DFT results

Compound, Symmetry, System, Theory, Result, experiment
NbPtCu4, No. 216, "+1.6% (110) biaxial strain, out-of-plane dimension fixed", DFT (r2SCAN), D(E) averaged from about 0.2 eV below to about 0.2 eV above E_F 0.581 states/eV per atom; strain energy 9.308 meV/atom; average in-plane stress (σ_xx + σ_yy)/2 (tensile > 0) 6.925 GPa, -
Cs2PdClBr3, No. 38, -, DFT (PBEsol), theoretical E_gap 1.5 eV, -
HfAuCuIn, No. 216, in the unit cell of HfPdCuIn, DFT (PBEsol), theoretical E_gap 0.0 eV, -
cubic AlAs, -, +1% (111) biaxial strain, DD-r²SCANH, theoretical E_gap 2.2 eV, "unstrained AlAs (cubic, F-43m): band gap 2.16 eV (indirect)"